Calculated properties

According to HSE06 (partly with r²SCAN force constants) + T-matrix and Boltzmann transport, Fe on Zr's site in monoclinic ZrO2 [P21/c] (charge -1, 5 unpaired electrons, no free-carrier scattering, 1e20 defects/cm³, averaged over directions) (remark: the same calculation in r2SCAN missed its lab check on dopants that give free carriers; leaves out scattering by the defect's spin or reorientation; the host's anharmonic force constants fit less well than usual) has a phonon thermal conductivity at 300 K with the defect's mass mismatch but unchanged force constants of 10.5 W/m·K.

According to RPBE, Ir diffusion along the (11-21)[1-100] symmetric tilt grain boundary in hcp Ru (remark: the same calculation in r2SCAN missed its lab check) has an energy penalty for substitutional occupancy by Ir relative to its most stable state there of 0.00 eV and an energy difference between the substitutional Ir–vacancy pair on Ru sites and the most stable state of Ir there of 1.77 eV.

At the HSE06 ΔSCF on r²SCAN geometries level, a metal with a share of the trapped electrons at an O vacancy (charge 0) in amorphous ternary oxide containing indium and zinc in a mole ratio of 5 to 1 (remark: not checked against measurements; a learned potential made the glass; most sites may ionize in a larger cell; some sites aren't minima in HSE06; some sites include a lasting rearrangement of the glass) shows an In 3d ⟨ΔE<sub>b</sub>⟩ over the 7 sites with bonds to 5 O (zero at the mean In binding energy of the film without defects) of -0.38 eV.

At the r²SCAN+rVV10 level, an unsupported (001) nanosheet comprising 6 cationic layers of m-Hf<sub>0.5</sub>Zr<sub>0.5</sub>O<sub>2</sub> (P21/c) (Hf/Zr alternating planes, 2×1 cell, bare surfaces, 1 Be_Hf and 1 V_O per 53 Å² cell, dopants in the surface cation layer of the face whose vacuum level was lower before doping) (remark: this method missed its lab check) shows a segregation energy of Be from the film's middle, negative if favorable of -1.890 eV per Be.

At the harmonic transition-state theory on optB88-vdW//rev-vdW-DF2 level, the reaction Ti(N(CH3)2)3(Cp)* → Ti(CH3NCH2)(N(CH3)2)2(Cp)* + H* on Si-terminated C54-TiSi2(111) precovered with 3.3 N(CH3)2 per nm² (1.82 nm² surface supercell) (remark: the same calculation in rev-vdW-DF2 missed its lab check on clean surfaces' barriers; the surface itself rearranges; may be too fast, as any rise to the separated fragments isn't counted) shows a log₁₀ of the forward rate constant k<sub>f</sub> (s⁻¹) at 200 °C of -1.2, a log₁₀ of the forward rate constant k<sub>f</sub> (s⁻¹) at 300 °C of 1.2, a log₁₀ of the forward rate constant k<sub>f</sub> (s⁻¹) at 400 °C of 2.9 and a log10(s<sub>r</sub>) at 300 °C, with s<sub>r</sub> the reactive sticking coefficient without blocking by the layer of -9.3.

At the HISS level, W on Al's site in wurtzite AlN [P63mc] (net spin 4 μB at charge -1 and 5 μB at charge -2) (remark: the carrier changes its orbital on the way; such barriers missed their lab check, and real ones can be far lower) shows a classical activation energy for electron capture at charge -1, from the CC diagram of 0.00 eV and an electron capture barrier from Marcus theory (initial charge state -1) of 0.01 eV.

According to PBEsol ΔSCF on r²SCAN+rVV10 geometries, a Mg atom (in C5H5MgO3; bonded to C, and to 4 O of the surface) of the adsorbed product of the step O-Mg(C5H5)* + O3 → O-Mg(C5H5O3)* (earlier: MgCp2 binds at O-H and loses Cp as CpH) on silanol-terminated SiO<sub>2</sub> (α-cristobalite, (101) face) with 4.9 single ≡Si–OH sites per nm² (surface coverage 0.61 nm⁻²) (remark: its lab check passed, but had no case like this; its calibration, in a metal, may not carry over; the product may have lower forms) has a Mg 2p3/2 core ionization energy (relative to the vacuum level of the surface with no adsorbate, calibrated using one experimental peak) of 55.72 eV.

At the HSE level, a near-interface V_Ga at SiO<sub>2</sub>/GaN(1-100) (1.5 Å deep in GaN, measured from interface 2, 4-fold coordinated by N) (remark: one site in one model; the defect moves or rebonds away from this site) shows a net spin moment of the cell at charge +3 of 0.00 Bohr magnetons and a shortest N-N distance across the vacancy in charge state +3 of 1.11 Å.

At the r²SCAN level, TaN (tantalum nitride) [P-62m, #189] (ε phase, shear on (01-10) toward [2-1-10] with the other five stress components relaxed) shows a length of the most stretched Ta–N bond at 17.5% shear strain of 2.139 Å, a length of the most stretched Ta–N bond at 21% shear strain of 2.165 Å, a length of the most stretched Ta–N bond at 24.5% shear strain of 2.192 Å, a length of the most stretched Ta–N bond at 25.6% shear strain of 2.189 Å and a length of the most stretched Ta–N bond at 28% shear strain of 2.169 Å.

According to optB86b-vdW on r²SCAN geometries, Ti diffusing by the vacancy mechanism in Os-Al compound OsAl [Pm-3m, #221] (Al-site substitutional–vacancy pair, vacancy also on the Al site) (remark: not checked against measurements; activation energies built on it missed their lab check) has an activation energy for migration in three dimensions of 4.18 eV and an energy of the highest solute–vacancy exchange transition state above the lowest-energy solute–vacancy pair of 4.18 eV.

At the binary-encounter-Bethe (BEB) theory on G0W0 levels//ωB97X-D3(BJ) level, gaseous Mo(CO)(CNMe) (name: carbonyl(methyl isocyanide)molybdenum) (remark: not checked against measurements; a ground state's spin is unsure) shows a Maxwell-averaged electron ionisation rate coefficient ⟨σv⟩ at T<sub>e</sub> = 2 eV of 2.4e-15 m³/s, a Maxwell-averaged electron ionisation rate coefficient ⟨σv⟩ at T<sub>e</sub> = 3 eV of 1.1e-14 m³/s, a Maxwell-averaged electron ionisation rate coefficient ⟨σv⟩ at T<sub>e</sub> = 5 eV of 4.4e-14 m³/s and a Maxwell-averaged electron ionisation rate coefficient ⟨σv⟩ at T<sub>e</sub> = 10 eV of 1.7e-13 m³/s.

At the r²SCAN level, a Ti–H defect pair (Ti<sub>Hf</sub>–H<sub>i</sub>) in HfO<sub>2</sub> (hafnium oxide) [Pca2<sub>1</sub>, #29] (lowest formation energy configuration for each q) (remark: the supercell may bias an open shell's anisotropy; not checked against measurements) shows a P<sub>min</sub> (q = 0), lowest principal value of the elastic dipole tensor P<sub>ij</sub> (P > 0 for expansion) of -3.3 eV, a P<sub>2</sub> (q = 0), elastic dipole tensor eigenvalue with P<sub>1</sub> ≤ P<sub>2</sub> ≤ P<sub>3</sub> (positive for expansion) of -0.1 eV and a P<sub>1</sub> in the 0 charge state (elastic dipole principal values ordered P<sub>1</sub> ≥ P<sub>2</sub> ≥ P<sub>3</sub>, positive for dilatation of the crystal) of 2.3 eV.

At the HSE06 ΔSCF on r²SCAN+rVV10 geometries level, a C atom (in C4H12NSi; bonded to 3 H and Si; one of 2 alike) of reacted SiMe2(NMe2)2 (split into C4H12NSi (on Ga and O) and C2H6N (on Ga)) on bare β-Ga2O3(010) (coverage 0.73 per nm²) (remark: its lab check passed, but had no case like this; the surface is metastable, as it has a lower form; other products may be lower) shows a C 1s core ionization energy (relative to the vacuum level of the surface with no adsorbate, calibrated using one experimental peak) of 290.50 eV.

According to harmonic transition-state theory on optB88-vdW//rev-vdW-DF2, *CH<sub>3</sub>CH<sub>2</sub>CHC → *CH<sub>3</sub>CHCHC + *H on the Co/Si-terminated CoSi<sub>2</sub>(110) facet (remark: the same calculation in rev-vdW-DF2 missed its lab check on barriers) has a log₁₀ of the forward rate constant k<sub>f</sub> (s⁻¹) at 200 °C of 1.4, a log₁₀ of the forward rate constant k<sub>f</sub> (s⁻¹) at 300 °C of 3.2, a log₁₀ of the forward rate constant k<sub>f</sub> (s⁻¹) at 400 °C of 4.5 and a log10 of the reverse rate coefficient in s⁻¹ per surface site at 300 °C, for unit coverages of the reacting species of 6.8.

At the ωB97M-V/SMD//B3LYP-D4 level, the Si-Si oxidation step for Si in NH<sub>3</sub>/H<sub>2</sub>O<sub>2</sub>/H2O solution (cluster model: SiHF<sub>2</sub>-SiH<sub>3</sub>) (3 additional explicit water molecules, 1 M preassociated etchant, stepwise oxidation) (remark: this method missed its lab check) shows a ΔE‡_elec(gas) contribution to ΔG‡ (25 °C) of 6.5 kJ/mol, a continuum solvation component of the Gibbs free energy barrier at 25 °C of 36.7 kJ/mol, a zero-point vibrational energy (ZPVE) contribution to the Gibbs energy of activation at 25 °C of -7.5 kJ/mol, a thermal contribution to the activation enthalpy (excluding zero-point energy) at 25 °C of 0.8 kJ/mol and an entropy term (-TΔS) of the free energy barrier at 25 °C of -4.2 kJ/mol.

According to HSE, As at the Ga site near the GaAs(110) interface with HfO<sub>2</sub> on top (interface 2 (HfO<sub>2</sub> at the lower (110) face of GaAs), 1.1 Å into GaAs, bonded to 3 As + 1 O) (remark: one site in one model; a metastable level; includes a wider rearrangement of the stack; not converged with the cell's size; this method missed its lab check) has a thermodynamic charge transition level ε(0/-1) referenced to the GaAs valence band maximum of 1.18 eV, a (0/-1) charge transition level below the CBM of GaAs of 0.07 eV, a 0/-1 CTL referenced to the VBM of amorphous HfO<sub>2</sub> of 4.29 eV and an E<sub>c</sub> − E(0/-1), amorphous HfO<sub>2</sub> of 1.26 eV.

According to r²SCAN, a Ga atom (bonded to 5 O; 3.18 Å from the defect) at interstitial H (charge +1; as a hydroxyl; nearest metals In at 2.5 Å, In at 2.6 Å, In at 2.8 Å, Ga at 2.8 Å and In at 3.1 Å) in amorphous In-Ga oxide (In:Ga = 2:1) (remark: such values missed their lab check; a learned potential made the glass) has a C_Q(⁷¹Ga) of 16.2 MHz and a quadrupole asymmetry parameter η of 0.46.

According to HSE, La on Zr's site next to Y on Hf's site in HfZrO4 [Pc] (polar orthorhombic phase, Hf and Zr in alternate (001) planes, charge -1, spin 1/2, about C1 symmetry, nucleus: O with 1 O at 2.08 Å, 2 Hf at 2.19 to 2.34 Å and 2 Zr at 2.21 to 2.27 Å, 2.08 Å from the atom with the most spin) (remark: this charge is never the stable one) has a ¹⁷O isotropic hyperfine coupling constant of -71.1 MHz, an axial component of the ¹⁷O hyperfine tensor, (A∥ − A<sub>iso</sub>)/2 of -64.7 MHz, a ¹⁷O quadrupole coupling constant of -6.32 MHz, a η of 0.22, an integrated spin magnetization in the atom's Voronoi volume of 0.395 electrons and a site-projected net spin of s character (PAW sphere) of 0.011 electrons.

At the HSE06 on r²SCAN geometries level, an O atom (bonded to 1 In and 2 Ga; 2.26 Å from the defect) at an O vacancy with one H 3.1 Å away (charge -1; as H on metal; the missing O was bonded to 3 Ga; the metals nearest to the vacant site are Ga at 1.6 Å, Ga at 2.3 Å, Ga at 2.6 Å, Ga at 3.0 Å and Zn at 3.2 Å) in amorphous In-Ga-Zn oxide (In:Ga:Zn = 1:4:1) (remark: such values missed their lab check; a learned potential made the glass; it may ionize in a larger cell; metals trap two of the electrons, and in HSE06 such forms are almost never as stable as charge +1; includes a lasting rearrangement of the glass) shows an electric quadrupole coupling constant C_Q of the O-17 nucleus of 5.31 MHz.

According to r²SCAN, a Si dangling bond (backed by three C) with added OH near the interface of Al2O3 on 4H-SiC(0001) (0.9 Å into the 4H-SiC from interface 1, the Si face, (0001), of 4H-SiC against Al2O3) (remark: one site in one model; shallow levels aren't counted; a lower structure may be missing; the passivant also bonds to other atoms; its depth differs with its charge) has a stable charge state across the 4H-SiC band gap of 0.00 e.

According to r²SCAN, three-coordinated Si bonded to one Ge, one O and one Si near the interface of HfO<sub>2</sub>/SiO<sub>2</sub> on Si<sub>0.75</sub>Ge<sub>0.25</sub>(001) biaxially strained to Si (0.6 Å into the Si0.75Ge0.25 from interface 1, the upper (001) face of Si0.75Ge0.25 against SiO2, total charge -1, reaction: Si-H → bare Si + H in a nearby bond) (remark: one path at one site in one model; the bonds that change differ from those named; the same calculation in HSE06 missed its lab check) has an energy of the transition state relative to the neutral passivated site alone and an electron at the conduction edge of Si0.75Ge0.25 of 2.59 eV and an energy of the final state relative to the neutral passivated site alone and an electron at the conduction edge of Si0.75Ge0.25 of 2.09 eV.

According to r²SCAN on HSE06 geometries, Mg on Ga's site next to Zn on Ga's site in wurtzite GaN [P63mc] (charge 0, spin 1, about Cs symmetry) (remark: probably depends on the cell's size) has a total gallium spin population of -0.06 electrons, a total magnesium spin population of 0.01 electrons, a total nitrogen spin population of 1.99 electrons and a total zinc spin population of 0.06 electrons.

At the GGA-PBEsol level, the band of the rock of CH3 bonded to N (the lower in wavenumber of 2 such; 3 modes per cell) at the reacting site after the step SiMe3(NMe2) → SiMe3* + NMe2* on uncovered InP(110) (1.5 nm² supercell) (remark: not checked against measurements; the product may have lower forms) shows an infrared intensity I<sub>⊥</sub> (per cell, field perpendicular to the surface plane) of 0.9 km/mol.

At the PBEsol + harmonic transition-state theory on rescaled r²SCAN geometries and vibrations level, a single He atom inserted into amorphous Ta<sub>4</sub>N<sub>5</sub> (mean of per-cell values, not corrected for tunneling) (remark: not checked against measurements; a cell of the glass isn't fully settled; the settled glass's own saddles weren't calculated, which makes the barrier unsure; for H in metallic glasses such barriers are mostly above the measured ones; a learned potential made the glass; may be off by several orders of magnitude) shows a base-10 logarithm of the diffusivity in m²/s at 25 °C of -52.7, a base-10 logarithm of the diffusivity in m²/s at 100 °C of -43.4 and a base-10 logarithm of the diffusivity in m²/s at 400 °C of -27.0.

At the LAK on r²SCAN geometries level, an H atom (of a hydroxyl; nearest O at 0.975 and 2.02 Å; its O has Zn at 1.96 Å (which has 4 O), In at 2.30 Å (6 O), In at 2.30 Å (5 O)) at interstitial H (charge +1; as a hydroxyl; nearest metals In at 2.6 Å, Zn at 2.6 Å, In at 2.7 Å, In at 2.7 Å and In at 3.0 Å) in amorphous ternary oxide containing indium and zinc in a mole ratio of 2 to 1 (remark: such values missed their lab check, which had only other elements; a learned potential made the glass; includes a lasting rearrangement of the glass) shows a ²H C_Q of 0.266 MHz and a quadrupole asymmetry parameter η of 0.05.

At the HSE06-D3(BJ)//r²SCAN+rVV10 level, the reaction Si2H6(g) → Si2H5* + H* (dissociative adsorption; Si2H5 goes to the P atom and H to the Ge atom) at the two atoms of one dimer (bare Ge and bare P) on clean Ge(001)-2×1 (2.56 nm² cell) (remark: not checked against measurements; its electronic state is in doubt) shows an E<sub>ads</sub> of the unreacted molecule (negative = bound) of -0.71 eV and a reaction energy relative to the separated reactants of -1.78 eV.

At the harmonic transition-state theory on r²SCAN+rVV10//rev-vdW-DF2 level, the reaction SiCH3* + H* → CH4* + Si* on Mo/Si-terminated tetragonal MoSi2(110) (remark: the same calculation in rev-vdW-DF2 missed its lab check on barriers) shows a log10(k<sub>f</sub>/s⁻¹) at 200 °C, per site at unit coverages of -13.6, a log10(k<sub>f</sub>/s⁻¹) at 300 °C, per site at unit coverages of -9.0, a log10(k<sub>f</sub>/s⁻¹) at 400 °C, per site at unit coverages of -5.8 and a log10 of the reverse rate coefficient in s⁻¹ per surface site at 300 °C, for unit coverages of the reacting species of -8.2.

According to DFT-LDA, perovskite KNbO3 ((111) film at -2% biaxial strain, space group R3m, pseudocubic axes a ≤ b ≤ c) (remark: the same calculation in PBEsol on the r2SCAN+rVV10 structure missed its lab check) has an optical relative permittivity parallel to a of 5.94, a high-frequency dielectric constant along b of 5.94 and an ε<sub>∞</sub> along c of 5.94.

At the HSE06 on r²SCAN geometries level, a Zn atom (bonded to 4 O at 1.92 to 2.04 Å) in amorphous In-Ga-Zn-O (In:Ga:Zn = 3:2:1) (quenched sample no. 5, free of defects) (remark: such values missed their lab check; a learned potential made the glass; the sign means little, as η is near 1) shows a ⁶⁷Zn C_Q of -19.2 MHz.

According to rev-vdW-DF2, an ordered monolayer of the carboxylic acid C7HF5O2 (R-COOH → RCOO* + ½ H2, R = pentafluorophenyl) on bare Ag(111) (3.47 molecules per nm², 2 per cell) (remark: this kind of calculation missed its lab check; such tilts were far too large) has an average tilt of the tails away from the perpendicular to the surface of 37 deg.

At the DD-RSH-CAM level, Rh on In's site in InAl3As4 [P-43m] (an ordered alloy) shows a nearest-neighbour distance d<sub>NN</sub> of Rh (neighbour: As), charge -1 of 2.48 Å, a magnitude of the Rh displacement from its lattice site for defect charge -1 of 0.00 Å, a nearest-neighbour distance d<sub>NN</sub> of Rh (neighbour: As), charge -2 of 2.45 Å and a magnitude of the Rh displacement from its lattice site for defect charge -2 of 0.21 Å.

According to r²SCAN, AlN:Ca,Hf (16.7 and 16.7 cat%, respectively), layered hexagonal structure with the layers fixed flat (on a wurtzite-phase (0001) template at -2% epitaxial strain, single quasirandom Al<sub>32</sub>Ca<sub>8</sub>Hf<sub>8</sub>N<sub>48</sub> supercell) (remark: not checked against measurements) has a total energy relative to the wurtzite-structure film of 442.3 meV per formula unit.